Calculated properties

hexagonal ScReC2 (space group No. 194) / PBEsol / ρ_calc 10.02 g cm⁻³ / ⟨dNN⟩ 2.171 angstrom / cell length a 3.023 angstrom / unit-cell edge length c 10.69 angstrom / mean Re-site bond distance (CN = 6) 2.143 angstrom
hexagonal InGaSe2 (space group No. 187) / PBE0 / computed direct gap Eg,dir 1.956 eV